Computed values

bimolecular oxidative-addition reaction between IrCl3(g) and SiH2Cl2(g) producing Ir(SiH2Cl)Cl4(g) / r²SCAN-D4//ωB97X-D3(BJ) (remark: the same calculation in ωB97M-V missed its lab check on activation energies; strong spin-orbit coupling is left out) / transition-state enthalpy relative to the separated reactants at 298 K for the triplet pathway: -24.9 kJ/mol
SnCl2 + SiH2Cl2 → Sn(SiHCl2)Cl + HCl (silylation, gas phase) / PBE0-D3(BJ)//ωB97X-D3(BJ) (remark: not checked against measurements; the saddle lies below the separated products) / 298 K activation enthalpy for the singlet channel measured from the separated-reactant asymptote: 112.8 kJ/mol
gas-phase ligand exchange Mo(CH2CHCH2)Cp(CO)2 + SiH3N(CH3)2 → Mo(N(CH3)2)Cp(CO)2 + SiH3CH2CHCH2 / ωB97M-V//ωB97X-D3(BJ) (remark: not checked against measurements; a lower saddle may exist) / 298 K activation enthalpy for the singlet channel measured from the separated-reactant asymptote: 183.8 kJ/mol
gas-phase protolysis Cu(acac)2 + HN(CH3)2 → Cu(N(CH3)2)(acac) + Hacac, Hacac: acetylacetone (enol), acac: acetylacetonate / ωB97M-V//ωB97X-D3(BJ) (remark: this method missed its lab check on activation energies; the saddle lies below the separated products) / 298 K activation enthalpy for the doublet channel measured from the separated-reactant asymptote: 73.7 kJ/mol
gas-phase ligand-exchange reaction GeCl3CH2CH3 + Zn(C2H5)2 → GeCl2(CH2CH3)2 + Zn(C2H5)Cl / PW6B95-D3(BJ)//ωB97X-D3(BJ) (remark: not checked against measurements) / 298 K activation enthalpy for the singlet channel measured from the separated-reactant asymptote: 56.3 kJ/mol
bimolecular oxidative-addition reaction between RhCl(CO)(g) and H2S(g) producing RhH(SH)Cl(CO)(g) / CCSD(T)//ωB97X-D3(BJ) (remark: the same calculation in ωB97M-V missed its lab check on activation energies; its basis overbinds saddles with such heavy atoms, so the barrier is probably too low) / 298 K activation enthalpy for the singlet channel measured from the separated-reactant asymptote: -93.0 kJ/mol
gas-phase ligand-exchange reaction WH(CH3)5 + AlH3 → WH2(CH3)4 + AlH2(CH3) / CCSD(T)//ωB97X-D3(BJ) (remark: not checked against measurements; the saddle lies below the separated products; its basis overbinds saddles with such heavy atoms, so the barrier is probably too low) / 298 K activation enthalpy for the singlet channel measured from the separated-reactant asymptote: -126.9 kJ/mol
the gas-phase protolysis Pt(CH3)(OH)(CO)2 + H2O → Pt(OH)2(CO)2 + CH4 / ωB97M-V//ωB97X-D3(BJ) (remark: this method missed its lab check on activation energies) / 298 K activation enthalpy for the singlet channel measured from the separated-reactant asymptote: 211.1 kJ/mol
insertion WOF4(g) + SiF2(g) → WO(SiF3)F3(g) / PW6B95-D3(BJ)//ωB97X-D3(BJ) (remark: the same calculation in ωB97M-V missed its lab check on activation energies) / 298 K activation enthalpy for the singlet channel measured from the separated-reactant asymptote: -9.1 kJ/mol
gas-phase abstraction Co(Me-amd)2 + H → Co(CH3NC(CH2)NCH3)(Me-amd) + H2, Me-amd: N,N'-dimethylacetamidinate / r²SCAN-D4//ωB97X-D3(BJ) (remark: the same calculation in ωB97M-V missed its lab check on activation energies) / activation enthalpy at 298 K (from separated reactants, quintet path): 2.8 kJ/mol
Rh(CH2CHCH2)(CO)2 + CH3CH2OH → Rh(CH3CH2O)(CO)2 + CH3CHCH2 (gas-phase protonolysis) / PW6B95-D3(BJ)//ωB97X-D3(BJ) (remark: the same calculation in ωB97M-V missed its lab check on activation energies; the saddle lies below the separated products) / 298 K activation enthalpy for the singlet channel measured from the separated-reactant asymptote: 59.1 kJ/mol
gas-phase ligand-exchange reaction RuHCl(CO)3 + SiH4 → RuH2(CO)3 + SiH3Cl / CCSD(T)//ωB97X-D3(BJ) (remark: not checked against measurements; the saddle lies below the separated products; its basis overbinds saddles with such heavy atoms, so the barrier is probably too low) / 298 K activation enthalpy for the singlet channel measured from the separated-reactant asymptote: 5.8 kJ/mol
GeH4 + CH3C(O)OH → GeH3OC(CH3)(O) + H2 (gas-phase protonolysis) / PBE0-D3(BJ)//ωB97X-D3(BJ) (remark: the same calculation in ωB97M-V missed its lab check on activation energies) / 298 K activation enthalpy for the singlet channel measured from the separated-reactant asymptote: 136.2 kJ/mol
gas-phase ligand-exchange reaction NiHCl + SiH4 → NiH2 + SiH3Cl / r²SCAN-D4//ωB97X-D3(BJ) (remark: not checked against measurements; the saddle lies below the separated products) / transition-state enthalpy relative to the separated reactants at 298 K for the triplet pathway: 27.7 kJ/mol
the gas-phase ligand exchange Ti(CH3)Cl3 + SiH(CH3)3 → TiH(CH3)Cl2 + SiCl(CH3)3 / PW6B95-D3(BJ)//ωB97X-D3(BJ) (remark: not checked against measurements) / 298 K activation enthalpy for the singlet channel measured from the separated-reactant asymptote: 91.8 kJ/mol
gas-phase oxidative addition Rh(EtCp)(CO) + CH3OH → RhH(CH3O)(EtCp)(CO) / PBE0-D3(BJ)//ωB97X-D3(BJ) (remark: the same calculation in ωB97M-V missed its lab check on activation energies) / 298 K activation enthalpy for the singlet channel measured from the separated-reactant asymptote: 1.8 kJ/mol